First-principles data

With r²SCAN, we obtain for Ta₅Ge₃ [No. 140] a density of states within about 0.4 eV of the Fermi level of 0.349 states/eV per atom.

With SevenNet-0 (machine-learned potential), we obtain for ZrSnSiGeO₈ [No. 47] a volume of 11 Å³/atom.

Calculations on NaSnP [No. 36] (+1% biaxial strain in the (101̄0) plane, indexed on the ordered cell) with GGA-PBE yield a lattice constant a of 3.971 Å, a lattice constant b of 6.787 Å and a lattice constant c of 11.86 Å.

With optB88-vdW, we obtain for a (010)-oriented surface of CoNiCu [No. 44] (film thickness 8.8 Å) a calculated band gap of 0.0 eV.

Calculations on the (11-20) surface of In2AlP2As [P3m1] (8.3 Å film) with PW91 (remark: doubtful: it includes the strain energy of another functional's geometry) yield a surface energy of 0.6 J/m2.

Calculations on Co₃Ag [No. 221] with MACE-MPA-0 (machine-learned potential) yield a formation energy of 0.4 eV/atom.

Calculations on the neutral point defect Va_O (next to 4 La) in La₂Sn₂O₇ [No. 227] (relative to the pure elements, supercell of 44 atoms) with GGA-PBE (remark: doubtful: it includes the strain energy of another functional's geometry) yield a formation energy of 7.1 eV.

Calculations on a (010)-oriented surface of AlB₃N₂P₂ [No. 8] (film thickness 4.6 Å) with MACE-MPA-0 (machine-learned potential) yield a surface energy of 0.7 J/m2.

Calculations on a neutral Se-on-Mo antisite (next to 6 S) in WMo3S4Se4 [P3m1] (36-atom cell) with PBE+D3(BJ) yield a mean outward shift of the defect site's first shell of neighbours of 0.122 Å and a largest shift of a host atom of 0.170 Å.

Calculations on a sheet of Bi2SSe2 [R-3m] (2 layers) with r²SCAN+rVV10 yield an ionization energy of 5.9 eV.

With r²SCAN, we obtain for a (112̄0)-oriented surface of CuPt-type InGaP₂ (film thickness 8.0 Å) a mean distance to the nearest neighbour of 2.385 Å, a distance between the film's outermost nuclei of 6.760 Å and a shortest distance between two atoms of 2.321 Å.

With GGA-PBEsol, we obtain for the point defect F_O (site 2 of 6) in TiSiO₄ [No. 3] (1 out of 24) a lattice constant a of 5.846 Å, a lattice constant b of 5.340 Å, a lattice constant c of 9.263 Å, a mean distance from the doped site to its 2 nearest neighbours of 1.928 Å and a change in volume per atom of 0.983 %.

With GGA-PBE, we obtain for the neutral point defect Va_Si (site 5 of 5) in SnSi₅C₆ [No. 156] (36-site supercell) (remark: doubtful: the moment doesn't fit the electron count, so bands are partly filled on this k-mesh) a net spin moment of the cell of 1.124 μB and a largest spin moment on one atom of 0.171 μB.

With GGA-PBE, we obtain for a (100)-oriented surface of Nb₃B₂ [No. 127] (film thickness 6.2 Å) a surface energy of 3.1 J/m2.

With PBE+D3, we obtain for α-MgH₂ a calculated band gap of 3.7 eV.

With PBE+D3(BJ), we obtain for B substituting for Be in BeBr2 [C2/c] (1 in 10) (remark: doubtful) a largest spin moment on one atom of 0.353 μB.

With PBE+D3(BJ), we obtain for Cl substituting for O (next to 2 Zn) in Sn3ZnO4 [Pmm2] (1 in 16) (remark: doubtful) a net spin moment of the cell of 0.108 μB and a largest spin moment on one atom of 0.003 μB.

With GGA-PBEsol, we obtain for a (001)-oriented surface of W₃Mo₂ [No. 12] (film thickness 10.0 Å) a density of states within about 0.2 eV of the Fermi level of 0.709 states/eV per atom.

Calculations on a (110)-oriented surface of 3C-SiC [No. 216] (hydrogen-terminated film, 13.9 Å thick) with HSE06@PBE yield an electron affinity of 3.0 eV.

Calculations on a (112̄0)-oriented surface of InAlSbBi [No. 160] (film thickness 6.9 Å) with GGA-PBE yield a mean distance to the nearest neighbour of 2.754 Å, a distance between the film's outermost nuclei of 5.216 Å and a shortest distance between two atoms of 2.671 Å.

Calculations on a free-standing 2D crystal of W₂S₃Te [No. 26] (1 monolayer) with r²SCAN+D3(BJ) yield a mean distance to the nearest neighbour of 2.455 Å, a height between the outermost atoms of 3.498 Å, a lattice constant a of 3.261 Å and a lattice constant b of 5.609 Å.

With GGA-PBEsol, we obtain for a (100)-oriented surface of TiMnSi₂ [No. 31] (film thickness 5.6 Å) a work function of 4.5 eV.

With DFT-LDA, we obtain for the (11-20) surface of Ge2SiC [R3m] (8.8 Å film) a density of states within about 0.2 eV of the Fermi level of 0.319 states/eV per atom.

Calculations on the neutral point defect Cᵢ in TaWB₂ [No. 166] (relative to the pure elements, supercell of 28 atoms) with GGA-PBE yield a formation energy of 2.2 eV.

Calculations on In₃AlSb₃P [No. 25] with GGA-PBE yield a calculated band gap of 0.0 eV.

With GGA-PBEsol, we obtain for a (112̄0)-oriented surface of hexagonal antiperovskite NaBa₃N (film thickness 16.7 Å) a work function of 2.5 eV.

Calculations on a (0001)-oriented surface of hcp Ni (film thickness 18.4 Å) with revPBE yield a work function of 4.9 eV. As measured, Ni (phase not stated) has a work function of 5.15 eV (clean surface in vacuum).

With GGA-PBE, we obtain for WSTe [No. 156] a density of states within about 0.4 eV of the Fermi level of 0.059 states/eV per atom.

Calculations on a (100)-oriented surface of Ga₂Al₃P₂As₃ [No. 44] (film thickness 6.0 Å) with HSE06@PBE yield a calculated band gap of 1.0 eV.

Calculations on a slab cut parallel to the (110) plane of ScS (thickness ≈ 11 Å, Lu substituted for the outermost Sc) with GGA-PBEsol yield a work function of 3.1 eV.

With GGA-PBE, we obtain for a neutral O vacancy (next to 2 W) in WO3 [P4/nmm] (32-atom cell) a mean outward shift of the defect site's first shell of neighbours of 0.209 Å and a largest shift of a host atom of 0.422 Å.

Calculations on a free-standing 2D crystal of Ge₂SSe [No. 11] (1 monolayer) with DFT-LDA yield an electron affinity of 3.7 eV.